Q: What does MACE-MPA-0 (machine-learned potential) give for the (100) surface of Sc2HfP2 (P4/mbm) (13.8 Å film)?
A: The surface energy is 1.86 J/m².

Task: estimate the PBEsol result for a (010)-oriented surface of monoclinic Fr2N2Br (No. 12) (thickness t = 5.0 Å).
Answer: surface energy 0.16 J/m²

Q: What does MACE-MPA-0 (machine-learned potential) give for the (110) surface of NbNi2Al (P4/mmm) (9.8 Å film)?
A: The surface energy is 1.92 J/m².

Task: estimate the vdW-DF-cx result for a (100)-oriented surface of tetragonal LaIrPtSi2 (No. 129) (thickness t = 8.4 Å) (remark: doubtful: it includes the strain energy of another functional's geometry).
Answer: surface energy 1.91 J/m²

Q: What does r2SCAN+rVV10 give for a (100)-oriented surface of monoclinic V8Mo4Cr (No. 12) (thickness t = 8.5 Å)?
A: The surface energy is 3.51 J/m².

Q: What does HSE06 give for a (110)-oriented surface of tetragonal Hf3Fe2Cu (No. 123) (thickness t = 6.6 Å) (remark: doubtful: it includes the strain energy of another functional's geometry)?
A: The surface energy is 2.34 J/m².

Task: estimate the PBEsol result for the (101) surface of LaTeSe2O (P4/nmm) (7.9 Å film).
Answer: surface energy 0.64 J/m²

Task: estimate the r2SCAN+rVV10 result for the (100) surface of LiMgCl2Br (P21/m) (12.5 Å film).
Answer: surface energy 0.35 J/m²

Task: estimate the PBEsol result for the (110) surface of Sc3Co2Pd (P4/mmm) (8.9 Å film).
Answer: surface energy 1.67 J/m²

Task: estimate the PET-OMat-S (machine-learned potential) result for a (100)-oriented surface of tetragonal Hf4VN4 (No. 87) (thickness t = 6.9 Å).
Answer: surface energy 1.66 J/m²

Task: estimate the HSE12s result for a (11-20)-oriented surface of hexagonal Zr4GaSnC2 (No. 187) (thickness t = 8.3 Å) (remark: doubtful: it includes the strain energy of another functional's geometry).
Answer: surface energy 2.14 J/m²

Task: estimate the r2SCAN result for a (10-11)-oriented surface of trigonal V4Cr2Mn3 (No. 164) (thickness t = 12.6 Å).
Answer: surface energy 3.46 J/m²

Q: What does HSEsol give for a (10-10)-oriented surface of trigonal Sc3Ru2Ir (No. 164) (thickness t = 11.7 Å) (remark: doubtful: it includes the strain energy of another functional's geometry)?
A: The surface energy is 2.48 J/m².

Q: What does PET-MAD-S 1.6 (machine-learned potential) give for a (11-20)-oriented surface of wurtzite indium bismuthide (thickness t = 4.7 Å)?
A: The surface energy is 0.30 J/m².

Task: estimate the SevenNet-0 (machine-learned potential) result for the (110) surface of CoCuAl2 (Fm-3m) (10.2 Å film).
Answer: surface energy 1.09 J/m²

Task: estimate the AM05 result for the (100) surface of GaAl2N3 (I-4m2) (9.4 Å film) (remark: doubtful: it includes the strain energy of another functional's geometry).
Answer: surface energy 2.32 J/m²

Task: estimate the HSE06 result for the (001) surface of ZrNiSi (P4/nmm) (6.3 Å film) (remark: doubtful: it includes the strain energy of another functional's geometry).
Answer: surface energy 1.76 J/m²

Q: What does r2SCAN give for a (110)-oriented surface of tetragonal MgYPt2 (No. 123) (thickness t = 9.8 Å)?
A: The surface energy is 1.09 J/m².

Q: What does HSE06 give for a (110)-oriented surface of cubic PdAuIn2 (No. 225) (thickness t = 4.7 Å) (remark: doubtful: it includes the strain energy of another functional's geometry)?
A: The surface energy is 0.60 J/m².

Q: What does LDA give for a (11-20)-oriented surface of rhombohedral MgNi4P2 (No. 166) (thickness t = 5.6 Å) (remark: doubtful: it includes the strain energy of another functional's geometry)?
A: The surface energy is 1.69 J/m².

Task: estimate the HISS result for a (11-20)-oriented surface of hexagonal NaGeP (No. 186) (thickness t = 7.2 Å) (remark: doubtful: it includes the strain energy of another functional's geometry).
Answer: surface energy 0.80 J/m²

Task: estimate the vdW-DF-C09 result for a (010)-oriented surface of orthorhombic TlCdSb (No. 62) (thickness t = 7.4 Å) (remark: doubtful: it includes the strain energy of another functional's geometry).
Answer: surface energy 0.51 J/m²

Q: What does PBEsol give for a (100)-oriented surface of tetragonal WCoNi2 (No. 139) (thickness t = 7.0 Å)?
A: The surface energy is 3.25 J/m².

Q: What does rev-vdW-DF2 give for a (010)-oriented surface of orthorhombic Pd4BiAs3 (No. 44) (thickness t = 12.0 Å) (remark: doubtful: it includes the strain energy of another functional's geometry)?
A: The surface energy is 1.25 J/m².

Task: estimate the r2SCAN result for a (100)-oriented surface of orthorhombic La2NiGaSi2 (No. 44) (thickness t = 6.2 Å).
Answer: surface energy 1.40 J/m²

Q: What does vdW-DF3-opt2 give for the (100) surface of BaAu2ZnIn (I-4m2) (6.7 Å film) (remark: doubtful: it includes the strain energy of another functional's geometry)?
A: The surface energy is 0.80 J/m².

Task: estimate the r2SCAN+SOC result for the (100) surface of BaRuZnP (P4/nmm) (4.0 Å film) (remark: doubtful: it includes the strain energy of another functional's geometry).
Answer: surface energy 1.03 J/m²

Task: estimate the r2SCAN+SOC result for a (110)-oriented surface of orthorhombic MgSc2In (No. 47) (thickness t = 7.7 Å).
Answer: surface energy 1.15 J/m²

Q: What does r2SCAN+D3(BJ)-ATM give for a (010)-oriented surface of orthorhombic TiNb2Mo3 (No. 35) (thickness t = 6.8 Å)?
A: The surface energy is 2.90 J/m².

Task: estimate the HSE06 result for a (11-20)-oriented surface of rhombohedral Sc5C (No. 166) (thickness t = 8.1 Å) (remark: doubtful: it includes the strain energy of another functional's geometry).
Answer: surface energy 1.55 J/m²

Q: What does HSE06 give for a (110)-oriented surface of tetragonal CrIr5 (No. 123) (thickness t = 3.8 Å) (remark: doubtful: it includes the strain energy of another functional's geometry)?
A: The surface energy is 3.31 J/m².

Task: estimate the HSE12 result for the (010) surface of Hg2Zn2STe3 (Cm) (6.5 Å film) (remark: doubtful: it includes the strain energy of another functional's geometry).
Answer: surface energy 0.17 J/m²